Calculated properties

amorphous InGaZnO4 (cooled at 3 K/ps), O atom (bonded to 1 In, 1 Ga and 1 Zn at 1.89 to 2.07 Å), defect-free, quenched sample 5 by DFT-r2SCAN (remark: such values missed their lab check; a learned potential made the glass) => C_Q(¹⁷O) 4.60 MHz, η (EFG) 0.48
a-InGaZnO (In:Ga:Zn = 4:1:1), O atom (bonded to 3 In and 1 Zn; 3.13 Å from the defect) at interstitial H (charge -1; as a hydroxyl; nearest metals In at 2.3 Å, Zn at 2.4 Å, In at 2.6 Å, In at 2.7 Å and In at 3.4 Å) by HSE06 on r2SCAN geometries (remark: such values missed their lab check; a learned potential made the glass; it may ionize in a larger cell; metals trap two of the electrons, and in HSE06 such forms are almost never as stable as charge +1; includes a lasting rearrangement of the glass) => C_Q(¹⁷O) 3.59 MHz
a-InGaZnO (In:Ga:Zn = 1:3:6), O atom (bonded to 1 Ga and 3 Zn; to 1 Ga and 2 Zn without the defect; 2.94 Å from the defect) at interstitial H (charge -1; as a hydroxyl; nearest metals Zn at 2.4 Å, Zn at 2.4 Å, Zn at 2.6 Å, Ga at 2.7 Å and Ga at 2.8 Å) by HSE06 on r2SCAN geometries (remark: such values missed their lab check; a learned potential made the glass; metals trap two of the electrons, and in HSE06 such forms are almost never as stable as charge +1; includes a lasting rearrangement of the glass) => C_Q(¹⁷O) -3.93 MHz
a-InGaZnO (In:Ga:Zn = 1:3:2), O atom (bonded to 1 In, 1 Ga and 2 Zn; 2.56 Å from the defect) at interstitial H (charge -1; as H on metal; nearest metals Zn at 1.6 Å, Ga at 2.2 Å, Zn at 2.7 Å, Ga at 2.9 Å and In at 3.0 Å) by LAK on r2SCAN geometries (remark: such values missed their lab check; a learned potential made the glass; usually not the lowest form at this charge; the sign means little, as η is near 1) => C_Q(¹⁷O) -2.43 MHz
a-InGaZnO (In:Ga:Zn = 2:1:3), O atom (bonded to 2 In and 2 Zn at 2.02 to 2.22 Å), quenched sample no. 1, free of defects by LAK on r2SCAN geometries (remark: such values missed their lab check; a learned potential made the glass) => C_Q(¹⁷O) 2.87 MHz
Ga-Zn-O in the amorphous phase (Ga:Zn at. ratio 1:1), O atom (bonded to 1 Ga and 3 Zn; 2.96 Å from the defect) at interstitial H (charge -1; as a hydroxyl; nearest metals Ga at 2.2 Å, Ga at 2.4 Å, Zn at 2.4 Å, Zn at 2.6 Å and Zn at 2.7 Å) by DFT-r2SCAN (remark: such values missed their lab check; a learned potential made the glass; metals trap two of the electrons, and in HSE06 such forms are almost never as stable as charge +1; includes a lasting rearrangement of the glass) => C_Q(¹⁷O) 3.47 MHz, η (EFG) 0.07
a-InGaZnO (In:Ga:Zn = 1:1:4), O atom (of a hydroxyl; neighbours Zn at 2.00 Å (which has 4 O), In at 2.28 Å (5 O), In at 2.42 Å (3 O); H at 0.979 Å; 0.98 Å from the defect) at interstitial H (charge -1; as a hydroxyl; nearest metals Zn at 2.5 Å, Zn at 2.6 Å, In at 2.7 Å, In at 2.8 Å and Zn at 2.9 Å) by HSE06 on r2SCAN geometries (remark: such values missed their lab check; a learned potential made the glass; it may ionize in a larger cell; metals trap two of the electrons, and in HSE06 such forms are almost never as stable as charge +1) => C_Q(¹⁷O) -5.69 MHz, η (EFG) 0.22
a-InGaZnO (In:Ga:Zn = 2:1:1), O atom (bonded to 2 In, 1 Ga and 1 Zn; 2.55 Å from the defect) at an O vacancy holding two H (charge +2; as one H on metal and a hydroxyl; the missing O was bonded to 2 Ga and 1 Zn; nearest metals Ga at 1.8 Å, Ga at 1.9 Å, Zn at 2.1 Å, Ga at 2.5 Å and Ga at 3.7 Å) by LAK on r2SCAN geometries (remark: such values missed their lab check; a learned potential made the glass) => C_Q(¹⁷O) 3.87 MHz